Calculated properties

Ca4Zn3In (I4/mmm), neutral Zn vacancy (site 2 of 2), calculated in a cell of 32 atoms by PBEsol -> density of states within about 0.4 eV of the Fermi energy 0.687 states/eV per atom
Ag4TeSe5 (I4/m) by LAK -> optical reflectance for 589 nm light 38.66 %, n at 589 nm 3.232, 589 nm extinction coefficient 1.779, n at 193 nm 1.043, 193 nm extinction coefficient 1.367
Pd2P (Fm-3m) by rev-vdW-DF2 (remark: doubtful: it includes the strain energy of another functional's geometry) -> E_form -0.38 eV atom⁻¹
SrCuGaN (P4/nmm) by r2SCAN+SOC (remark: doubtful: it includes the strain energy of another functional's geometry) -> E_form -0.51 eV atom⁻¹
In6TeS2Se3 (Cm), isolated sheet, thickness of 2 layers by r2SCAN -> hole conductivity effective mass (directional harmonic mean) 4.612 m_0
Co2Pt (C2/m), (100) face, 7.7 Å thick by r2SCAN -> electron work function 4.72 eV
La2Cu5PdAl (Cm) by r2SCAN -> V/N 17.7 Å^3/atom
Nb2Co (I4/mcm), (101) surface, 3.8 Å film by r2SCAN -> density of states within about 0.2 eV of the Fermi energy 1.185 states/eV per atom
γ-Nb4N3 (I4/mmm), Ce substituting for Nb (4-fold site), 5% Ce by MS-B86bl -> density of states within about 0.4 eV of the Fermi energy 0.459 states/eV per atom
BeCu2I4 (I-42m), (101) surface, 15.8 Å film by HSE06 -> electron affinity (EA) 2.36 eV
BaCaSb (P4/nmm), (100) surface, 7.4 Å film by r2SCAN -> electron work function 2.80 eV
ZnHgIn8Sb8Se2 (Cm) by PBEsol -> V/N 33.0 Å^3/atom
SrLaAu3 (Cmcm), (001) face, 9.1 Å thick by HSE06 -> electron work function 3.12 eV
AuInTe2 (P2_1), As substitutional on Te (4-fold site), substitution level 1/16 by PBEsol -> lattice parameter along the a axis 6.521 Å, cell length b 4.440 Å, length of lattice vector c 7.745 Å, mean dopant-site bond length (CN = 4) 2.628 Å, relative change in mean atomic volume -1.743 %
TbCo3B2 (P6/mmm), neutral Tb vacancy, 36-atom cell by PBEsol -> density of states within about 0.4 eV of the Fermi energy 1.341 states/eV per atom, DOS spin polarization near EF -56.10 %, total spin moment per cell 32.52 Bohr magnetons, maximum atom-resolved spin moment 6.006 Bohr magnetons
ZnAlAsSe (R3m), (11-20) face, 4.0 Å thick by PBEsol -> electron affinity (EA) 3.35 eV
CaPtF6 (R-3), Cd substitutional on Ca, substitution level 1/4 by r2SCAN -> calculated widest gap in the density of states around EF 2.828 eV, calculated occupied-unoccupied gap 2.828 eV
Ta4VN5 (P-6m2), neutral V-on-Ta antisite (site 2 of 2), 40-atom cell, from the pure elements by HSE06 (remark: doubtful: it includes the strain energy of another functional's geometry) -> energy of formation 0.23 eV
CsAsH2 (Cm), (010) face, 8.9 Å thick by PBEsol -> valence band maximum below the vacuum level 3.26 eV
Mg14YSc (P4/mmm) by r2SCAN+SOC -> density of states within about 0.4 eV of the Fermi energy 0.482 states/eV per atom
TaNbC (P3m1), (11-20) face, 4.7 Å thick by MS-B86bl -> density of states within about 0.2 eV of the Fermi energy 0.799 states/eV per atom
IrNiGe2 (Pmc2_1), (010) face, 11.9 Å thick by optB86b-vdW (remark: doubtful: it includes the strain energy of another functional's geometry) -> surface energy σ 2.48 J/m2
Ba2MnReO6 (I4/mmm) by PBEsol -> density of states within about 0.4 eV of the Fermi energy 0.423 states/eV per atom, DOS spin polarization near EF -13.37 %, maximum atom-resolved spin moment 3.631 Bohr magnetons
InAl7P6As2 (Cm), neutral As on the Al site (site 4 of 7), relative to the pure elements, supercell of 32 atoms by r2SCAN -> energy of formation 2.99 eV